Calculations on the formation of Mo(OH)2Cl3 from MoOCl3 and H2O via gas-phase addition with transition-state theory with Eckart tunneling on ωB97M-V//ωB97X-D3(BJ) (remark: not checked against measurements; may be far slower at low pressure) yield a log10 of the ratio of reaction rate to collision rate at 100 °C in the high-pressure limit of -15.7, a log10 of the ratio of reaction rate to collision rate at 200 °C in the high-pressure limit of -13.5, a log10 of the ratio of reaction rate to collision rate at 300 °C in the high-pressure limit of -12.0 and a log10 of the ratio of reaction rate to collision rate at 400 °C in the high-pressure limit of -10.9.
Calculations on a (110) superlattice of perovskite SrTiO3 and SrZrO3 (1 and 1 cation planes in turn, stress-free, space group P21, pseudocubic axes a ≤ b) with r²SCAN+rVV10 (remark: not checked against measurements) yield a cell parameter a of 3.987 Å, a cell parameter along the b axis of 3.991 Å, a unit-cell dimension c of 4.070 Å, a Vf.u. of 64.76 Å^3, a ⟨B–X–B⟩ angle (B = octahedral cation, X = bridging anion) of 161.7 ° and a maximum deviation of the cell angles from 90° of 0.1 °.
Calculations on Hf0.5Zr0.5O2 with the monoclinic P21/c structure and dual cation substitution by Lu (12.5%) and Ta (12.5%) (stress-free, one quasi-random Hf12Zr12Lu4Ta4O64 cell) with DFT-PBEsol yield a mean strain-clamped static permittivity, electronic plus ionic of 19.9, a smallest principal static relative permittivity, strain-clamped of 16.2, an intermediate principal static dielectric constant at constant strain of 20.8 and a maximum principal static dielectric constant, strain-clamped of 22.9.
With DFT-PBEsol, we obtain for polar orthorhombic (Pca21) ZrO2 with Y on 6.25% of the cation sites and compensating vacancies on 1.56% of the O sites, with the dopants filling adjacent cation planes in turn, normal to the polar phase's c axis (stress-free, Zr30Y2O63 cell, single domain, axis 1 the long one and 3 along the polarization as counted from fluorite) (remark: not checked against measurements) a piezoelectric strain coefficient d33 of -0.4 pm/V, a piezoelectric strain coefficient d31 of 1.1 pm/V, a piezoelectric strain coefficient d32 of -4.6 pm/V, a piezoelectric strain coefficient d15 of -0.6 pm/V, a piezoelectric strain coefficient d24 of 15.1 pm/V and an effective piezoelectric coefficient d33,f of a clamped film along c of -1.73 pm/V.